When Ba2SrCa3Mg6 (space group C2/m) is calculated with DFT-HSE06, the density of states within about 0.4 eV of the Fermi level is 0.758 states/eV per atom, the highest zone-centre vibration of the computed cell is 180.0 cm⁻¹ and the energy of mixing from BaCaMg2 and SrCaMg2 in the P4/mmm structure is 0.582 meV/atom.